## lonsdaleite Ge
PET-OMAD-S (machine-learned potential) results
wavenumber of the lowest-lying optical phonon at the Brillouin zone centre (negative if imaginary): 59.30 cm⁻¹